DFT-r2SCAN gives RbBaFeH6 in F-43m a size of the H NMR quadrupolar coupling CQ of 0.059 MHz and a highest-frequency H NQR line of 0.045 MHz.
DFT-r2SCAN gives CuAuSi2 in P2/m a size of the Au NMR quadrupolar coupling CQ of 611 MHz and a highest-frequency Au NQR line of 306 MHz.
DFT-r2SCAN gives BaAuGa2Si in Imm2 a size of the Au NMR quadrupolar coupling CQ of 179 MHz and a highest-frequency Au NQR line of 102 MHz.
DFT-r2SCAN gives TaAuAl in P4/nmm a size of the Au NMR quadrupolar coupling CQ of 274 MHz and a highest-frequency Au NQR line of 137 MHz.
DFT-r2SCAN predicts that MgIr3B in R-3m has a size of the Ir NMR quadrupolar coupling CQ of 432 MHz, a highest-frequency Ir NQR line of 233 MHz, a Vzz(B) of -0.36 ×10²¹ V/m², a size of the B NMR quadrupolar coupling CQ of 0.357 MHz and a highest-frequency B NQR line of 0.179 MHz.
DFT-r2SCAN gives Ca2Cu4AuAs3 in P-4m2 a size of the Au NMR quadrupolar coupling CQ of 141 MHz and a highest-frequency Au NQR line of 70.5 MHz.
r²SCAN+U+rVV10 gives Cu2HgBr6 in C2/c a size of the Hg NMR quadrupolar coupling CQ of 149 MHz and a highest-frequency Hg NQR line of 74.3 MHz.
DFT-r2SCAN gives EuIrIn4 in Pmma a size of the Ir NMR quadrupolar coupling CQ of 17.5 MHz and a highest-frequency Ir NQR line of 9.04 MHz.
DFT-r2SCAN gives Nb2Ru5Ir in Pbam a size of the Ir NMR quadrupolar coupling CQ of 87.1 MHz and a highest-frequency Ir NQR line of 44.3 MHz.
DFT-r2SCAN gives Cu2AuPS4 in I-42m a size of the Au NMR quadrupolar coupling CQ of 269 MHz and a highest-frequency Au NQR line of 134 MHz.
DFT-r2SCAN gives Ru3Ir in P6_3/mmc a size of the Ir NMR quadrupolar coupling CQ of 38.9 MHz and a highest-frequency Ir NQR line of 19.4 MHz.
DFT-r2SCAN predicts that Th2Au in I4/mcm has a size of the Au NMR quadrupolar coupling CQ of 81.5 MHz and a highest-frequency Au NQR line of 40.8 MHz.
r²SCAN+rVV10 gives Na2HgIn2Cl6 in C2/m a size of the Hg NMR quadrupolar coupling CQ of 40.7 MHz and a highest-frequency Hg NQR line of 22.7 MHz.
r²SCAN+rVV10 predicts that Rb2AuBr5 in I4mm has a size of the Au NMR quadrupolar coupling CQ of 40.2 MHz and a highest-frequency Au NQR line of 20.1 MHz.
r²SCAN+U gives NiIr2F8 in C2/m a size of the Ir NMR quadrupolar coupling CQ of 506 MHz and a highest-frequency Ir NQR line of 276 MHz.
r²SCAN+rVV10 predicts that CuHgUI6 in C2 has a size of the Hg NMR quadrupolar coupling CQ of 192 MHz and a highest-frequency Hg NQR line of 96.3 MHz.